crystal	symmetry	method	result
Mg3Y3CuZn2	P-62m	PBEsol	single-crystal elastic constant C33 76.11 GPa; single-crystal elastic constant C44 50.54 GPa; Voigt-Reuss-Hill Poisson ratio ν_VRH 0.291; longitudinal wave velocity of the polycrystalline aggregate 4.708 km s⁻¹; polycrystalline shear wave velocity 2.558 km s⁻¹; elastic Debye temperature θD 305.1 K
Ta3In	P4/mmm	r²SCAN	single-crystal elastic constant C33 231.3 GPa; single-crystal elastic constant C44 100.2 GPa; Voigt-Reuss-Hill Poisson ratio ν_VRH 0.290; longitudinal wave velocity of the polycrystalline aggregate 4.368 km s⁻¹; polycrystalline shear wave velocity 2.376 km s⁻¹; elastic Debye temperature θD 297.3 K
La5Ag4Al	P4/mmm	PBEsol	single-crystal elastic constant C33 68.19 GPa; single-crystal elastic constant C44 26.40 GPa; Voigt-Reuss-Hill Poisson ratio ν_VRH 0.366; longitudinal wave velocity of the polycrystalline aggregate 3.318 km s⁻¹; polycrystalline shear wave velocity 1.525 km s⁻¹; elastic Debye temperature θD 171.9 K
BaRhB	P4/nmm	PBEsol	single-crystal elastic constant C33 38.30 GPa; single-crystal elastic constant C44 3.22 GPa; Voigt-Reuss-Hill Poisson ratio ν_VRH 0.284
La3Pt2NiSn3	P-62m	PBEsol	single-crystal elastic constant C33 159.1 GPa; single-crystal elastic constant C44 54.01 GPa; Voigt-Reuss-Hill Poisson ratio ν_VRH 0.295; longitudinal wave velocity of the polycrystalline aggregate 4.049 km s⁻¹; polycrystalline shear wave velocity 2.184 km s⁻¹; elastic Debye temperature θD 256.8 K
AuCoS2	P6_3/mmc	PBEsol	single-crystal elastic constant C33 374.7 GPa; single-crystal elastic constant C44 25.37 GPa; Voigt-Reuss-Hill Poisson ratio ν_VRH 0.338; longitudinal wave velocity of the polycrystalline aggregate 4.790 km s⁻¹; polycrystalline shear wave velocity 2.370 km s⁻¹; elastic Debye temperature θD 312.7 K
MgSc2Au	P4/mmm	HSE06	single-crystal elastic constant C33 135.8 GPa; single-crystal elastic constant C44 75.82 GPa; Voigt-Reuss-Hill Poisson ratio ν_VRH 0.214
Sn2GeBr6	P-31m	vdW-DF2	single-crystal elastic constant C33 18.13 GPa; single-crystal elastic constant C44 5.99 GPa; maximum zone-centre vibrational frequency of the computational cell 145.2 cm⁻¹; Voigt-Reuss-Hill Poisson ratio ν_VRH 0.302
ScSnTe	P4/nmm	LDA	single-crystal elastic constant C33 125.9 GPa; single-crystal elastic constant C44 29.99 GPa; Voigt-Reuss-Hill Poisson ratio ν_VRH 0.255; longitudinal wave velocity of the polycrystalline aggregate 4.351 km s⁻¹; polycrystalline shear wave velocity 2.494 km s⁻¹; elastic Debye temperature θD 288.1 K
Hf2AlGe4	P-4m2	HISS	single-crystal elastic constant C33 143.1 GPa; single-crystal elastic constant C44 80.56 GPa; Voigt-Reuss-Hill Poisson ratio ν_VRH 0.262
Ba2AuN	R-3m	PBEsol	single-crystal elastic constant C33 81.93 GPa; single-crystal elastic constant C44 25.72 GPa; Voigt-Reuss-Hill Poisson ratio ν_VRH 0.312; longitudinal wave velocity of the polycrystalline aggregate 2.983 km s⁻¹; polycrystalline shear wave velocity 1.560 km s⁻¹; elastic Debye temperature θD 173.4 K
WCoNi2Si5	P3m1	PBEsol	single-crystal elastic constant C33 316.8 GPa; single-crystal elastic constant C44 86.06 GPa; Voigt-Reuss-Hill Poisson ratio ν_VRH 0.302; longitudinal wave velocity of the polycrystalline aggregate 6.533 km s⁻¹; polycrystalline shear wave velocity 3.479 km s⁻¹; elastic Debye temperature θD 488.7 K
V7Sn	I4/mmm	PBEsol	single-crystal elastic constant C33 267.4 GPa; single-crystal elastic constant C44 49.40 GPa; Voigt-Reuss-Hill Poisson ratio ν_VRH 0.358; longitudinal wave velocity of the polycrystalline aggregate 6.064 km s⁻¹; polycrystalline shear wave velocity 2.850 km s⁻¹; elastic Debye temperature θD 397.2 K
Zr6InC	R-3	PBEsol	single-crystal elastic constant C33 185.5 GPa; single-crystal elastic constant C44 41.91 GPa; Voigt-Reuss-Hill Poisson ratio ν_VRH 0.326; longitudinal wave velocity of the polycrystalline aggregate 4.853 km s⁻¹; polycrystalline shear wave velocity 2.463 km s⁻¹; elastic Debye temperature θD 301.5 K
Ti8Al	I4/mmm	PBEsol	single-crystal elastic constant C33 148.5 GPa; single-crystal elastic constant C44 80.32 GPa; Voigt-Reuss-Hill Poisson ratio ν_VRH 0.315; longitudinal wave velocity of the polycrystalline aggregate 6.310 km s⁻¹; polycrystalline shear wave velocity 3.280 km s⁻¹; elastic Debye temperature θD 429.4 K
Ti4CoZn3	P4/mmm	r²SCAN	single-crystal elastic constant C33 156.5 GPa; single-crystal elastic constant C44 19.98 GPa; Voigt-Reuss-Hill Poisson ratio ν_VRH 0.394; longitudinal wave velocity of the polycrystalline aggregate 5.330 km s⁻¹; polycrystalline shear wave velocity 2.228 km s⁻¹; elastic Debye temperature θD 307.1 K